[r2SCAN+rVV10] unsupported (100) nanosheet comprising 6 cationic layers of orthorhombic Pbcn-Hf₀.₅Zr₀.₅O₂, indexed on a 4.9 × 5.7 × 5.2 Å cell, Hf and Zr in alternate planes, in-plane lattice relaxed, with areas as cut, bare (remark: not checked against measurements): mean bond length in cation layer 1 (counted from the surface, mean of both faces) = 2.015 Å, mean bond length in cation layer 2 (counted from the surface, mean of both faces) = 2.095 Å, mean bond length in cation layer 3 (counted from the surface, mean of both faces) = 2.098 Å
[r2SCAN+rVV10] slab model of the antipolar orthorhombic Pbca HfO₂ (100) surface (free-standing, 6 cation layers), HCl adsorbed on both surfaces at 1 per 26 Å² each, indexed to lattice parameters 10.0, 5.2 and 5.0 Å (remark: not checked against measurements): mean bond length in cation layer 1 (counted from the surface, mean of both faces) = 2.135 Å, mean bond length in cation layer 2 (counted from the surface, mean of both faces) = 2.130 Å, mean bond length in cation layer 3 (counted from the surface, mean of both faces) = 2.133 Å